Computed values

single P atom adsorbed on Al(100)
functional: r2SCAN+rVV10
distance to the nearest Al atom (at its lowest site): 2.47 Å
height above the clean surface's outermost atom (at its lowest site): 1.42 Å
magnitude of its Hirshfeld spin moment (at its lowest site): 0.00 μB